First-principles data

1. one Cu atom on defect-free freestanding single-layer 1H-MoTe2, adsorption geometry, 63-atom sheet under periodic boundary conditions: HSE06+rVV10 on r²SCAN+rVV10 geometries E_HOMO vs. vacuum level on the side with the atom -4.31 eV, LUMO level, with the atom-side vacuum level as zero -3.68 eV
2. gaseous WOCl3, name: trichlorooxotungsten: binary-encounter-Bethe (BEB) theory on Hartree-Fock orbitals with an ωB97M-V threshold (remark: not checked against measurements; Hartree-Fock's electronic state may differ from DFT's) total electron ionization (EI) cross-section maximum 13.6 Å², electron energy at the peak of the ionisation cross section 78 eV